Simulation summary

An Al atom occupying a Hf lattice site paired with a N atom occupying an O lattice site in baddeleyite-type HfO2 (charge +3, spin 1/2, on the O site with 3 Hf at a mean 2.08 Å, about C1 symmetry, nucleus: Hf with 7 O at 2.02 to 2.38 Å, 3.36 Å from the atom with the most spin) was studied in DFT-HSE06 (remark: the isotropic part lacks core polarization), where its isotropic hyperfine coupling constant of ¹⁷⁷Hf equals 6.62 MHz and its ¹⁷⁷Hf dipolar HFC A_dip (A∥ = A_iso + 2A_dip) equals 0.84 MHz.